Computed values

- cubic yttrium sesquioxide in Ia-3, No. 206, germanium–vacancy complex (Ge_Y–Va_O), charge -3, on the Y site with 6 O at 2.25 to 2.33 Å: r²SCAN (remark: such values missed their lab check) O 1s EB(defective) − EB(pristine) in the initial-state picture for an atom 2.3 Å from the defect centre -0.33 eV, O 1s EB(defective) − EB(pristine) in the initial-state picture for an atom 3.1 Å from the defect centre -1.27 eV, O 1s EB(defective) − EB(pristine) in the initial-state picture for an atom 3.3 Å from the defect centre -1.55 eV, O 1s EB(defective) − EB(pristine) in the initial-state picture for an atom 3.4 Å from the defect centre -1.54 eV, O 1s EB(defective) − EB(pristine) in the initial-state picture for an atom 3.6 Å from the defect centre -0.54 eV, ΔEB(O 1s) relative to the perfect crystal (initial state, mean of 2 atoms 3.7 Å from the defect centre) -0.57 eV
- m-hafnium(IV) oxide, sulfur–silicon complex (S_O–Si_Hf), charge 0, on the O site with 4 Hf at 2.14 to 2.25 Å: r²SCAN (remark: such values missed their lab check) O 1s EB(defective) − EB(pristine) in the initial-state picture for an atom 2.0 Å from the defect centre 0.29 eV, initial-state O 1s ΔBE referenced to the defect-free host (1 atom, distance to defect center 2.2 Å, algebraic minimum over 2 nonequivalent sites at that distance) 0.15 eV, initial-state chemical shift of the oxygen 1s binding energy, referenced to the perfect lattice, for the atom with the higher value of 2 distinct kinds lying 2.2 Å from the centre of the defect 0.49 eV, O 1s EB(defective) − EB(pristine) in the initial-state picture for an atom 2.5 Å from the defect centre -0.50 eV, initial-state O 1s ΔBE referenced to the defect-free host (1 atom, distance to defect center 2.7 Å, algebraic minimum over 2 nonequivalent sites at that distance) -0.81 eV, initial-state chemical shift of the oxygen 1s binding energy, referenced to the perfect lattice, for the atom with the higher value of 2 distinct kinds lying 2.7 Å from the centre of the defect 0.50 eV
- zircon-type hafnium(IV) silicate, boron–titanium complex (B_Si–Ti_Hf), charge -1: r²SCAN (remark: such values missed their lab check) ΔEB(O 1s) relative to the perfect crystal (initial state, mean of 2 atoms 1.2 Å from the defect centre) -0.28 eV, ΔEB(O 1s) relative to the perfect crystal (initial state, mean of 2 atoms 2.4 Å from the defect centre) -0.18 eV, ΔEB(O 1s) relative to the perfect crystal (initial state, mean of 2 atoms 2.6 Å from the defect centre) -0.73 eV, ΔEB(O 1s) relative to the perfect crystal (initial state, mean of 2 atoms 2.8 Å from the defect centre) -0.12 eV, ΔEB(O 1s) relative to the perfect crystal (initial state, mean of 2 atoms 3.9 Å from the defect centre) -0.83 eV, ΔEB(O 1s) relative to the perfect crystal (initial state, mean of 2 atoms 4.4 Å from the defect centre) -0.28 eV
- HfZrO4 in Pc, C on O's site next to Ti on Hf's site, polar orthorhombic phase, Hf and Zr in alternate (001) planes, charge -2, on the O site with 2 Hf at 2.12 to 2.24 Å and 2 Zr at 2.15 to 2.26 Å: r²SCAN (remark: such values missed their lab check) initial-state O 1s ΔBE referenced to the defect-free host (1 atom, distance to defect center 2.3 Å, algebraic minimum over 2 nonequivalent sites at that distance) -0.51 eV, average initial-state O 1s core-level shift (CLS, binding-energy scale) from pristine bulk for 2 atoms in the shell 2.3 Å from the defect center, higher in value of the shell's 2 environments -0.30 eV, O 1s EB(defective) − EB(pristine) in the initial-state picture for an atom 2.5 Å from the defect centre -0.33 eV, O 1s EB(defective) − EB(pristine) in the initial-state picture for an atom 2.7 Å from the defect centre -0.42 eV, O 1s EB(defective) − EB(pristine) in the initial-state picture for an atom 3.0 Å from the defect centre -0.37 eV, initial-state O 1s ΔBE referenced to the defect-free host (1 atom, distance to defect center 3.3 Å, algebraic minimum over 2 nonequivalent sites at that distance) -0.56 eV
- hexagonal lanthanum sesquioxide, aluminum–zirconium complex (Al_La–Zr_La), charge +1: r²SCAN (remark: such values missed their lab check) ΔEB(O 1s) relative to the perfect crystal (initial state, mean of 2 atoms 4.4 Å from the defect centre) -0.30 eV, O 1s EB(defective) − EB(pristine) in the initial-state picture for an atom 5.3 Å from the defect centre -0.25 eV
- monoclinic zirconium(IV) oxide, lanthanum–fluorine complex (La_Zr–F_i), charge -2: r²SCAN (remark: such values missed their lab check) initial-state chemical shift of the oxygen 1s binding energy, referenced to the perfect lattice, for the atom with the higher value of 2 distinct kinds lying 3.0 Å from the centre of the defect -0.21 eV, O 1s EB(defective) − EB(pristine) in the initial-state picture for an atom 3.1 Å from the defect centre -0.54 eV, O 1s EB(defective) − EB(pristine) in the initial-state picture for an atom 3.3 Å from the defect centre -0.38 eV, O 1s EB(defective) − EB(pristine) in the initial-state picture for an atom 3.4 Å from the defect centre -0.45 eV, initial-state O 1s ΔBE referenced to the defect-free host (1 atom, distance to defect center 3.6 Å, algebraic minimum over 2 nonequivalent sites at that distance) -0.56 eV, initial-state chemical shift of the oxygen 1s binding energy, referenced to the perfect lattice, for the atom with the higher value of 2 distinct kinds lying 3.6 Å from the centre of the defect -0.49 eV